DFT results

1. gas-phase dissociative electron attachment e⁻ + Hf(OMe)4(OH2) → Hf(OMe)4⁻ + H2O: r²SCAN-D4//ωB97X-D3(BJ) (remark: not checked against measurements) thermochemical threshold at 0 K 1.05 eV
2. gas-phase dissociative ionization e⁻ + MoO2Cl(OMe) → MoOCl(OMe) + O⁺ + 2 e⁻: PBE0-D3(BJ)//ωB97X-D3(BJ) (remark: not checked against measurements) thermochemical threshold at 0 K 19.95 eV